DFT results

Task: estimate the HSE06 result for substitutional yttrium on the aluminum site neighboring interstitial oxygen in alpha-Al$_2$O$_3$ (charge +1, spin 1/2, about C1 symmetry, nucleus: O with 4 Al at 1.86 to 2.03 Å, 2.33 Å from the atom with the most spin).
Answer: local p-channel spin population (PAW-sphere projection) 0.089 electrons

Task: estimate the PBEsol on r2SCAN geometries result for an interstitial Ti atom in amorphous hydrogenated silicon nitride, a-SiN:H, containing 20 at.% H (most stable site in each amorphous cell, cell-averaged) (remark: not checked against measurements; the glass is a bond-switching model; this method may prefer other sites).
Answer: (+/0) donor level above the valence band 1.99 eV